Calculated properties

boron monoarsenide, 2D sheet by HSE → calculated smallest direct gap 1.174 eV
rhombohedral bismuth iron oxide (space group R3c, rhombohedral) by GGA-PBEsol → calculated smallest direct gap 0.975 eV